Computed values

Al3InSe4 (Pm-3m), +0.8% uniaxial deformation along [110] | HSE06 hybrid DFT | E_strained − E_unstrained: 0.184 meV per atom | uniaxial stress σ (positive in tension): 0.442 GPa
Hg2Zn3S3Se2 (R3m) | vdW-DF3-opt2 (remark: doubtful: it includes the strain energy of another functional's geometry) | formation enthalpy: -0.51 eV atom⁻¹
Zn8S7Se (P3m1) | r2SCAN meta-GGA | min. optical phonon freq. at Γ (imag. as negative): 31.86 1/cm | mean phonon thermal conductivity κ_ph at a temperature of 300 K: 18.28 W/mK | phonon thermal conductivity perpendicular to the c-axis at 300 K: 20.14 W/mK | κ_L,c(300 K): 14.57 W/mK | direction-averaged lattice contribution to the thermal conductivity at 300 K with every element isotopically pure: 19.31 W/mK
Mg3Al2Se6 (R3) | optPBE-vdW | hole effective mass (harmonic mean over directions): 1.486 mₑ
AuAs3O8 (C2/m) | HSE12s | calculated lowest direct bandgap: 2.663 eV
In3Al3N2Sb4 (P3m1) | PET-MAD-S 1.6 (machine-learned potential) | volume per atom: 25.0 Å³ per atom
CaAlNi4 (F-43m), with the lattice vectors of CaMgNi4 | HSE06 hybrid DFT | min. optical phonon freq. at Γ (imag. as negative): 112.3 1/cm
HfFe4Pd (F-43m) | r2SCAN meta-GGA | unit-cell parameter a: 6.901 Å | density: 10.27 g/cm3 | mean NN distance: 2.578 Å | smallest first-neighbour distance of hafnium: 2.861 Å | first-shell Hf bond distance (max.): 2.988 Å
CaMgAgEu (F-43m) | r2SCAN meta-GGA (remark: not the ground state) | min. optical phonon freq. at Γ (imag. as negative): 58.10 1/cm
SrSnC (P4/nmm), on the lattice of SrSnN | HSE06 hybrid DFT | calculated bandgap energy: 0.00 eV
ScGaAlN3 (P3m1) | DSH | calculated bandgap energy: 2.82 eV
double perovskite Ba2ScTaO6 (Fm-3m) | PET-OMAD-S (machine-learned potential) | bulk modulus B: 154 GPa
SrCuSi (P4/nmm), with the lattice vectors of SrIrSi | DFT-LDA (remark: doubtful: it relaxed to a cell whose proportions differ from the given one's by over 8%) | electronic density of states near the Fermi level (within about 0.2 eV): 0.505 states/eV per atom
K2SBr6 (Fm-3m) | HSE06 hybrid DFT | volume per atom: 31.5 Å³ per atom
Ti3AlC (Pm-3m) | DFT (PBEsol) | volume per atom: 14.2 Å³ per atom
PbGe13 (I-4m2) | HSE06 hybrid DFT | calculated bandgap energy: 0.00 eV